Task: estimate the r2SCAN result for the (10-11) surface plane of Ca18HfOsMo4O36 in P-3.
Answer: surface formation energy 1.01 J/m²

Q: What does r2SCAN give for the (10-11) surface plane of ZnAl2 intermetallic in P-3m1?
A: The surface formation energy is 0.86 J/m².

Task: estimate the r2SCAN+rVV10 result for the (001) surface plane of Ni2Pd3Te5Se5 in Pca2_1.
Answer: surface formation energy 0.45 J/m²

Q: What does r2SCAN give for the (10-14) surface of Ta5CN4 in R-3m?
A: The surface formation energy is 2.89 J/m².

Q: What does r2SCAN+rVV10 give for the (1-30) surface plane of Zn3AsTe2 in P1?
A: The surface formation energy is 0.50 J/m².

Q: What does r2SCAN give for the (01-15) surface plane of Sc2Hf3Ir3Cu2Sn2Sb3 in R3m (remark: may be polar)?
A: The surface formation energy is 1.71 J/m².

Task: estimate the r2SCAN result for the (210) surface plane of Li8Al intermetallic in I4/mmm.
Answer: surface formation energy 0.56 J/m²

Q: What does r2SCAN give for the (001) surface of Cu15Cd8InSi8Te8S24 in P1?
A: The surface formation energy is 0.37 J/m².

Q: What does r2SCAN give for the (115) surface of Mg3Pt5Ge in P4/nmm?
A: The surface formation energy is 1.34 J/m².

Task: estimate the r2SCAN result for the (110) surface plane of PdPtIn2 intermetallic in Fm-3m.
Answer: surface formation energy 0.83 J/m²

Task: estimate the r2SCAN+rVV10 result for the (011) surface plane of La31YCTe23 in P1.
Answer: surface formation energy 0.99 J/m²

Task: estimate the r2SCAN result for the (01-15) surface of LaB2C in R-3m.
Answer: surface formation energy 1.46 J/m²

Task: estimate the r2SCAN result for the (31-2) surface plane of zinc sulfide (Zn24S23) in Cm.
Answer: surface formation energy 0.63 J/m²

Task: estimate the r2SCAN result for the (10-10) surface plane of lanthanum zinc nitride (LaZn3N3) in P6_3/mmc.
Answer: surface formation energy 0.93 J/m²

Task: estimate the r2SCAN+rVV10 result for the (10-1) surface plane of Ba4P2S in Cc (remark: may be polar).
Answer: surface formation energy 0.73 J/m²

Task: estimate the r2SCAN result for the (01-11) surface of NiPt2Be3 in P-3m1.
Answer: surface formation energy 2.02 J/m²

Task: estimate the PBEsol result for the (100) surface plane of scandium nickel silicide (ScNi4Si) in Cmmm (no spin).
Answer: surface formation energy 2.21 J/m²

Task: estimate the r2SCAN+U+rVV10 result for the (100) surface plane of Cu9O8(O2) in P2_1/c.
Answer: surface formation energy 1.31 J/m²

Task: estimate the r2SCAN result for the (101) surface plane of CuBeGePN4 in I-4.
Answer: surface formation energy 1.81 J/m²

Q: What does r2SCAN give for the (101) surface plane of ZrMnAl intermetallic in Cmcm?
A: The surface formation energy is 1.92 J/m².

Task: estimate the r2SCAN+rVV10 result for the (10-10) surface plane of barium calcium arsenide (Ba3Ca2As3) in P6_3/mcm.
Answer: surface formation energy 0.56 J/m²

Q: What does r2SCAN give for the (20-21) surface plane of NiAs-type RhTe?
A: The surface formation energy is 0.48 J/m².

Task: estimate the r2SCAN result for the (001) surface plane of Rb4La4Ta6ReSbO28 in P1.
Answer: surface formation energy 0.27 J/m²

Q: What does r2SCAN give for the (011) surface plane of PrBO3 in Pnma?
A: The surface formation energy is 0.91 J/m².

Q: What does r2SCAN give for the (210) surface plane of nickel zinc phosphide (NiZnP) in F-43m (no spin)?
A: The surface formation energy is 0.99 J/m².

Task: estimate the r2SCAN+D4 result for the (01-11) surface plane of Sc2CI2 in P-3m1.
Answer: surface formation energy 0.23 J/m²

Q: What does r2SCAN give for the (100) surface plane of Li2Sr3Al2ON4 in P2_1/c?
A: The surface formation energy is 1.09 J/m².

Q: What does r2SCAN give for the (0001) surface of Ca2Zr3Ta4C8 in P-3m1?
A: The surface formation energy is 0.67 J/m².

Q: What does r2SCAN+rVV10 give for the (111) surface plane of magnesium platinum telluride (MgPtTe) in F-43m?
A: The surface formation energy is 0.96 J/m².

Q: What does r2SCAN give for the (2-1-11) surface plane of barium mercury hafnium oxide (Ba24HgHf5O36) in P-3?
A: The surface formation energy is 0.77 J/m².

Q: What does r2SCAN give for the (001) surface plane of barium hafnium oxide (Ba3HfO5) in P4/mmm?
A: The surface formation energy is 0.54 J/m².

Q: What does r2SCAN give for the (11-20) surface plane of Mn2FeRh3 intermetallic in P-3m1?
A: The surface formation energy is 2.17 J/m².